Computed values

We ran PBEsol on HfO₂ in the tetragonal P42/nmc phase with 3.12% yttrium and 3.12% vanadium substitution on the cation sublattice (fully relaxed, single Hf₃₀YVO₆₄ SQS) (remark: the same calculation in r2SCAN+rVV10 missed its lab check; the tetragonal cell is distorted, and is tetragonal only on average; the cell is held, and may deform if free; linear only in small fields) and found that its mean static dielectric constant at fixed strain is 34.7, its lowest principal static dielectric constant at constant strain is 20.0, its intermediate principal value of the clamped static dielectric tensor is 38.6 and its highest principal component of the static clamped-strain permittivity is 45.5.